Computed values

the gas-phase reaction WF6 + Si(NH2)(OSiH3)3 → W(NHSi(OSiH3)3)F5 + HF (second reactant: a molecular model of an amino group on oxide; surface modeled: silicon oxynitride) was studied in ωB97M-V//ωB97X-D3(BJ) (remark: not checked against measurements), where its 298 K reaction enthalpy equals 40.0 kJ/mol, its Gibbs free energy of reaction at 100 °C and 1 bar equals 53.3 kJ/mol, its Gibbs free energy of reaction at 200 °C and 1 bar equals 57.7 kJ/mol, its Gibbs free energy of reaction at 300 °C and 1 bar equals 62.2 kJ/mol and its Gibbs free energy of reaction at 400 °C and 1 bar equals 66.7 kJ/mol. Within ωB97M-V//ωB97X-D3(BJ), the exchange reaction TaBr5(g) + Al(CH3)3(g) → Ta(CH3)Br4(g) + Al(CH3)2Br(g) (remark: not checked against measurements) is found to have a 298 K reaction enthalpy of -47.3 kJ/mol, a Gibbs free energy of reaction at 100 °C and 1 bar of -55.4 kJ/mol, a Gibbs free energy of reaction at 200 °C and 1 bar of -57.8 kJ/mol, a Gibbs free energy of reaction at 300 °C and 1 bar of -60.3 kJ/mol and a Gibbs free energy of reaction at 400 °C and 1 bar of -62.7 kJ/mol. Within transition-state theory on optB88-vdW//r2SCAN+rVV10, the reaction N-[C2H6ClSi]* + MoCl5 → N-MoCl4* + [C2H6ClSi]Cl at a full inhibitor layer of dichlorodimethylsilane (bound by SiMe2Cl2 + H* → SiC2H6Cl* + HCl; 2.6 per nm²) on amorphous Si3N4 with 4.3 NH2 and 4.3 NH per nm² (1.16 nm² cell, gas at 10 Pa) (remark: not checked against measurements; from a constrained structure, not a true saddle; its edge-sharing tetrahedra may be unusually reactive; its electronic state is in doubt; one patch of a glass that a learned potential made; the slab has a lower form; with estimated vibrations) is found to have a log10 k_fwd (k_fwd in s⁻¹, adsorbed reactant) at 400 °C of -17.0. the reaction of H2SO4 with Ga(OH)2(H2O)–OGa(OH)2(H2O) (model compound for Ga2O3) that cleaves the Ga–O linkage in aqueous solution (3 additional explicit water molecules, 1 M preassociated etchant, incoming ligand binds to the metal first) was studied in r2SCAN-D4/SMD//B3LYP-D4 (remark: this method missed its lab check; includes the metal's uptake of water; the metal may hold too few waters; forms with a further bridge, which can be much lower, were left out), where its complexation free energy at 25 °C (reactant complex minus separated reactants) equals -47.9 kJ/mol, its G_rel of the 1st TS (forming Ga–O bond, 25 °C, zero at separated reactants) equals -26.9 kJ/mol, its ΔG of the intermediate vs. separated reactants (bond intact, new ligand other than H2O on the metal, 25 °C) equals -71.7 kJ/mol, its Gibbs energy of the Ga–O cleavage transition state (TS2) at 25 °C measured from the reactants at infinite separation equals -14.1 kJ/mol and its Gibbs free energy of the product complex relative to the separated reactants at 25 °C equals -47.2 kJ/mol. The reaction SiH2(NEt2)2 → C8H21N2Si* + H* (by C-H scission; SiH2(NEt2)2 = bis(diethylamino)silane) on clean molybdenum (110) surface (1.12 nm² surface unit cell) was studied in rev-vdW-DF2//r2SCAN+rVV10 (remark: r2SCAN+rVV10 missed its lab check on barriers), where its ΔE‡ relative to the separated reactants equals -2.58 eV. SnO2 (P42/mnm) with Hf on 2.08% of the Sn sites (5.7×10²⁰ cm⁻³) (periodic array of neutral dopants, at the undoped r2SCAN lattice) was studied in r2SCAN (remark: not checked against measurements), where its mean Δa/a0 (free cell) equals 0.020 %, its Δc/c upon cell relaxation equals 0.006 %, its fractional change in lattice spacing normal to c if the supercell were relaxed equals 0.027 %, its dopant lattice expansion coefficient β = (Δa/a)/N equals 0.35 Å³ and its calculated band gap change due to dopant-induced lattice strain alone equals -0.006 eV. An In atom (neighbours O at 2.11, 2.14, 2.25, 2.34, 2.38 and 2.41 Å; nearest metal Ga at 3.17 Å; 5.49 Å from the defect) at an O vacancy (charge +1; the missing O was bonded to 3 In and 1 Zn; nearest metals In at 2.2 Å, In at 2.2 Å, Zn at 2.7 Å, In at 2.8 Å and Zn at 3.7 Å) in amorphous phase of In-Ga-Zn-O with 10:1:1 cation stoichiometry was studied in LAK on r2SCAN geometries (remark: a learned potential made the glass; this form is never the stable one in HSE06), where its l = 0 component of the spin population in the atom's PAW augmentation sphere equals 0.002 electrons, its atomic p spin population (PAW sphere) equals 0.000 electrons and its on-site d spin population (PAW sphere) equals 0.000 electrons. A surface Ru atom (bonded to 2 H and 9 Ru, and to O of the adsorbate; level with the adsorbate-free surface's top heavy atom; one of 3 alike) beside reacted CF3COOH (turned into C2H2F3O2 (with H from the slab, on Ru)) on Ru(0001) with 1 ML of H in fcc sites (coverage = 0.99/nm2) was studied in r2SCAN on r2SCAN+rVV10 geometries (remark: other products may be lower), where its Bader effective charge of ruthenium in the ground state equals 0.29 e and its final-state partial charge on Ru from Bader analysis, including the charge of the core hole equals -0.03 e. W at an interstitial site (W_i) in c-Si (charge +1, spin 1/2, about C3v symmetry, nucleus: Si with 4 Si at 2.34 to 2.38 Å and 1 W at 2.50 Å, 2.5 Å from the atom with the most spin) was studied in HSE06 (remark: sensitive to the k-mesh; rough, as it's sensitive to the k-mesh; the isotropic part lacks core polarization), where its isotropic HFCC of ²⁹Si equals 46.5 MHz and its axial component b of the ²⁹Si hyperfine tensor (A∥ = a + 2b) equals -0.86 MHz. Within HISS, an As dangling bond (backed by one Al, one Ga and one In) with added OH near the interface of Al2O3 on As-terminated In0.5Ga0.5As(001) (in In0.5Ga0.5As, 0.8 Å from the lower As-terminated In0.5Ga0.5As(001)/Al2O3 interface (no. 2)) (remark: one site in one model; the carrier is trapped on other atoms nearby; the site was built around H, so may be tight; a lower structure may be missing; the passivant also bonds to other atoms; a nearby site is lower; a lower state of another sort isn't counted; not checked against measurements) is found to have an OH binding energy (positive = bound) vs. the free radical, charge state 0 before and after of 3.39 eV. Within PBE0-D3(BJ)//ωB97X-D3(BJ), dissociative electron ionisation of isolated RuF2(NH2) (products: RuF2, NH2⁺, 2 e⁻) (remark: not checked against measurements; a ground state's spin is unsure) is found to have a thermochemical threshold Eth(0 K) of 13.16 eV. Within optB88-vdW//r2SCAN+rVV10, RuO4 adsorbed on a full inhibitor layer of butylphosphonic acid (bound by BuPO3H2 + OH* → PC4H10O3* + H2O; 3.4 per nm²) on a-SiO2 (4.1 OH/nm²) (1.45 nm² surface unit cell) (remark: not checked against measurements; one patch of a glass that a learned potential made; the slab has a lower form) is found to have a molecular ΔE_ads (negative for binding) of -0.74 eV.